Computed values

bismuth metasilicate (Cmc21, orthorhombic) by r2SCAN+rVV10 -> net magnetization 0.00 Bohr magnetons per atom
orthorhombic YFO (Pnma, orthorhombic) by r2SCAN+U (remark: without LO-TO splitting) -> highest Γ-point phonon frequency 649 cm^-1
Ge1 K1 Nb1 O5 (Pnma, orthorhombic) by r2SCAN+rVV10 -> bulk modulus B0 82 GPa
Sc2Nb2SnC3 (P63/mmc) by DFT-r2SCAN -> bulk resistivity at room temperature 26.0 μΩ cm
Au1 Hf1 Sn1 (F-43m, cubic), (111) surface by DFT-r2SCAN -> specific surface energy 0.89 J m⁻²
Ac1 O4 V1 (I41/a, tetragonal) by Boltzmann equation in r2SCAN -> fraction of the phonon thermal conductivity carried by interband tunneling at 600 K (r2SCAN BTE) 19.00 %, ratio of κL in the most conductive direction to that in the least conductive at 600 K (Boltzmann transport, r²SCAN) 1.27, r2SCAN BTE phonon thermal conductivity κph in the direction of poorest heat conduction at 600 K 1.84 W/mK, mean relative phonon linewidth at 600 K (BTE, r2SCAN) 4.40 %, isotropic average of the lattice thermal conductivity at 600 K at the r2SCAN level 2.17 W/mK
As1 Cu1 Ge1 Se1 (R3m, rhombohedral) by DFT-r2SCAN -> ρ 5.54 g/cm^3, formation energy with respect to competing phases -4 meV/atom, atomization energy per atom 3.48 eV per atom, electronic DOS g(EF) 0.12 per eV per atom
vanadium(II) oxide (Pmmn, orthorhombic), (010) surface by DFT-r2SCAN -> specific surface energy 1.41 J m⁻²
ordered PbSn0.5Ge0.5Te2 (Cm, monoclinic), temperature: 300 by Boltzmann equation in r2SCAN+rVV10 -> mean κ_lat at room temperature obtained by solving the phonon Boltzmann equation with r2SCAN force constants 0.78 W/mK, r2SCAN BTE phonon thermal conductivity κph in the direction of poorest heat conduction at room temperature 0.60 W/mK, ratio of κL in the most conductive direction to that in the least conductive at room temperature (Boltzmann transport, r²SCAN) 1.54, mean relative phonon linewidth at room temperature (BTE, r2SCAN) 5.08 %, fraction of the phonon thermal conductivity carried by interband tunneling at room temperature (r2SCAN BTE) 29.53 %
Al1 F6 Mn1 (P-1, triclinic) by r2SCAN+U (remark: the magnetic order is undecided) -> net magnetization 0.50 Bohr magnetons per atom
Os1 W1 (Pmma, orthorhombic), (111) surface by DFT-r2SCAN -> specific surface energy 3.04 J m⁻²
Cu3TaO4 (Cmmm) by DFT-r2SCAN -> formation energy per atom -1.50 eV per atom